NH₂/NH-terminated a-Si₃N₄ (4.3 NH₂ nm⁻², 4.3 NH nm⁻²), surface N atom (bonded to 3 Si, and to Hf of the adsorbate; 1.4 Å below the adsorbate-free surface's top heavy atom) beside reacted HfI4 (split into HfI3 (on N) and I (on Si)), adsorbate coverage of 0.86 per nm² / HSE06 ΔSCF on r²SCAN+rVV10 geometries (remark: its lab check passed, but had no case like this; one small patch, and a learned potential made the glass; the surface is metastable, as it has a lower form; other products may be lower) / N 1s binding energy (referenced to the vacuum level of the adsorbate-free surface, calibrated to one measured line) 402.03 eV / nitrogen 1s core-electron binding energy shift (ΔCEBE) from the same level in the substrate 0.96 eV
amorphous SiO2 with 4.1 OH per nm², N atom (bonded to 2 C and Zr; one of 3 alike) of intact adsorbed Zr(NMe2)4, coverage 0.69 per nm² / HSE06 ΔSCF on r²SCAN+rVV10 geometries (remark: its lab check passed, but had no case like this; one small patch, and a learned potential made the glass; the surface is metastable, as it has a lower form; at best metastable, as a reacted form is lower) / N 1s binding energy (referenced to the vacuum level of the adsorbate-free surface, calibrated to one measured line) 402.81 eV